| Compound | Symmetry | Method | Energy at which direct absorption first reaches 1 per micrometre [eV] | Calculated energy difference ΔE (absorption onset minus band gap) [eV] | Energy at which direct absorption first reaches 10 per micrometre [eV] | α_dir(589 nm) [per μm] | Limiting efficiency of a 0.5-micrometre-thick solar cell based on the direct absorption spectrum [%] |
|---|---|---|---|---|---|---|---|
| MgSO4 | Cmcm, no. 63 | r2SCAN shifted to the HSE06 gap | 9.21 | 1.42 | 9.89 | 0.00 | 0.0 |
| PbTcO4Cl | Pmn21 | r2SCAN shifted to the HSE06 gap | 3.92 | 0.19 | 3.96 | 0.00 | 0.1 |
| Sc4Hf3O12 | P-1, no. 2 | r2SCAN shifted to the HSE06 gap | 6.17 | 0.16 | 6.46 | 0.00 | 0.0 |
| Sc(OH)3 | R-3 | r2SCAN shifted to the HSE06 gap | 7.27 | 0.11 | 7.37 | 0.00 | 0.0 |
| Rb3AgF6 | P21/c | r2SCAN shifted to the HSE06 gap | 3.08 | 0.00 | 3.11 | 0.00 | 1.0 |
| GaAlS3 | Pnma | r2SCAN shifted to the HSE06 gap | 4.27 | 0.45 | 4.62 | 0.00 | 0.0 |
| NaSr3SbO6 | R-3c, no. 167 | r2SCAN shifted to the HSE06 gap | 5.27 | 0.45 | 5.95 | 0.00 | 0.0 |
| MnCrTi(PO4)3 | R3c, no. 161 | r2SCAN+U shifted to the HSE06 gap | 3.93 | 0.14 | 4.34 | 0.00 | 0.1 |
| BaAl2Se4 | I422, no. 97 | r2SCAN+rVV10 shifted to the HSE06 gap | 4.26 | 0.12 | 4.82 | 0.00 | 0.0 |
| Y(CH3ON)2(HCO2)3 | C2, no. 5 | r2SCAN shifted to the HSE06 gap | 6.51 | 0.06 | 6.79 | 0.00 | 0.0 |
| Ba2MnF6 | P-3m1, no. 164 | r2SCAN+U shifted to the HSE06 gap | 6.32 | 0.38 | 9.12 | 0.00 | 0.0 |
| C6H8CdN10O4 | C2/c | r2SCAN+rVV10 shifted to the HSE06 gap | 5.75 | 0.02 | 5.78 | 0.00 | 0.0 |